At the DFT-r2SCAN level, the (110) surface of Y5Te (space group P4/mmm) (5.4 Å film) shows a mean distance to the closest neighbouring atom of 3.293 angstrom, a vertical distance between the film's topmost and bottommost nuclei of 4.087 angstrom and a shortest interatomic distance d_min of 3.257 angstrom. At the DFT-HSE06 level, perovskite GaYO3(100) (d_slab = 8.3 Å) shows a mean distance to the closest neighbouring atom of 1.985 angstrom, a vertical distance between the film's topmost and bottommost nuclei of 7.276 angstrom and a shortest interatomic distance d_min of 1.872 angstrom.